Simulation summary

monoclinic Al3Ga2P5 (C2), (100) facet, 17.3 Å film by TASK -> EA 4.1 eV
BiAlO3 (Pcca), (001) surface, 4.9 Å film by r²SCAN -> EA 2.4 eV
In6Ga2TeSe7, sheet by HISS (remark: doubtful) -> EA 3.9 eV
tetragonal AgBaNaSe4Sn (I-4), (100) facet, 11.1 Å film by optB88-vdW -> EA 4.5 eV
orthorhombic copper(II) tantalate (CuTa2O6) (Imm2), (100) facet, 11.3 Å film by HSE -> EA 5.0 eV
orthorhombic CsFH2Na2 (Immm), (010) facet, 11.5 Å film by MS1 -> EA 0.6 eV
ilmenite-type zinc metagermanate, (10-11) facet, 16.5 Å film by DFT-LDA -> EA 5.3 eV
zinc metasilicate ilmenite, (11-20) facet, 9.5 Å film by HISS -> EA 3.2 eV